## AgHfZn$_2$ (space group Fm-3m, No. 225)
PBEsol+SOC results
C$_{44}$: 62.56 GPa
VRH Poisson's ratio: 0.351
polycrystalline P-wave velocity: 4.041 km s⁻¹
polycrystalline shear wave velocity: 1.937 km s⁻¹
elastic Debye temperature θ$_D$: 257.4 K

## IrNi$_2$W (space group I4/mmm, No. 139)
PET-OMat-S (machine-learned potential) results
C$_{44}$: 155.8 GPa
VRH Poisson's ratio: 0.313
polycrystalline P-wave velocity: 5.144 km s⁻¹
polycrystalline shear wave velocity: 2.683 km s⁻¹
elastic Debye temperature θ$_D$: 379.9 K

## AlBiInP (space group P3m1, No. 156), on the lattice of InAlPSb
SevenNet-l3i5 (machine-learned potential) results
C$_{44}$: 14.87 GPa
VRH Poisson's ratio: 0.360
polycrystalline P-wave velocity: 3.738 km s⁻¹
polycrystalline shear wave velocity: 1.749 km s⁻¹
elastic Debye temperature θ$_D$: 191.8 K

## In$_2$MoO$_6$ (space group I-42m, No. 121)
MACE-MPA-0 (machine-learned potential) results
C$_{44}$: 34.09 GPa
VRH Poisson's ratio: 0.346
polycrystalline P-wave velocity: 5.596 km s⁻¹
polycrystalline shear wave velocity: 2.712 km s⁻¹
elastic Debye temperature θ$_D$: 380.6 K

## Al$_6$Pb$_5$ (space group R-3c, No. 167)
DFT (r2SCAN) results
C$_{44}$: 21.88 GPa
VRH Poisson's ratio: 0.264
polycrystalline P-wave velocity: 3.396 km s⁻¹
polycrystalline shear wave velocity: 1.922 km s⁻¹
elastic Debye temperature θ$_D$: 212.2 K

## BiC$_2$GaSc$_4$ (space group P-6m2, No. 187), on the lattice of Sc4GaC2Sb
PET-OMat-S (machine-learned potential) results
C$_{44}$: 52.52 GPa
VRH Poisson's ratio: 0.234
polycrystalline P-wave velocity: 5.638 km s⁻¹
polycrystalline shear wave velocity: 3.321 km s⁻¹
elastic Debye temperature θ$_D$: 419.8 K

## Sr2RuPt3Si4 (space group P-4m2)
PET-OMat-S (machine-learned potential) results
C$_{44}$: 60.81 GPa
VRH Poisson's ratio: 0.302
polycrystalline P-wave velocity: 4.576 km s⁻¹
polycrystalline shear wave velocity: 2.437 km s⁻¹
elastic Debye temperature θ$_D$: 307.5 K

## ordered Al$_{0.2}$Ga$_{0.8}$Sb$_{0.6}$As$_{0.4}$ (space group R3m, No. 160)
PET-OMat-S (machine-learned potential) results
C$_{44}$: 27.57 GPa
VRH Poisson's ratio: 0.244
theoretical Vickers hardness (H$_v$, empirical model): 4.598 GPa
polycrystalline P-wave velocity: 4.266 km s⁻¹
polycrystalline shear wave velocity: 2.482 km s⁻¹
elastic Debye temperature θ$_D$: 271.4 K

## Co2BO3F (space group R-3c)
DFT (PBEsol) results
remark: not the ground state
C$_{44}$: 4.49 GPa
largest single-site spin moment (m$_{max}$): 2.466 Bohr magnetons
VRH Poisson's ratio: 0.428

## Pt$_2$RuSi$_5$Ti (space group P3m1, No. 156)
PET-OMat-S (machine-learned potential) results
C$_{44}$: 34.72 GPa
VRH Poisson's ratio: 0.400
polycrystalline P-wave velocity: 5.111 km s⁻¹
polycrystalline shear wave velocity: 2.089 km s⁻¹
elastic Debye temperature θ$_D$: 278.2 K

## AlFeO3 (space group R3c)
CHGNet 0.3.0 (machine-learned potential) results
remark: not the ground state
C$_{44}$: 71.04 GPa
VRH Poisson's ratio: 0.294
polycrystalline P-wave velocity: 7.481 km s⁻¹
polycrystalline shear wave velocity: 4.044 km s⁻¹
elastic Debye temperature θ$_D$: 632.0 K

## Co$_6$Ni$_3$Ti$_2$W (space group R3m, No. 160)
EAM (force field) results
C$_{44}$: 36.78 GPa
VRH Poisson's ratio: 0.402
polycrystalline P-wave velocity: 4.734 km s⁻¹
polycrystalline shear wave velocity: 1.915 km s⁻¹
elastic Debye temperature θ$_D$: 278.9 K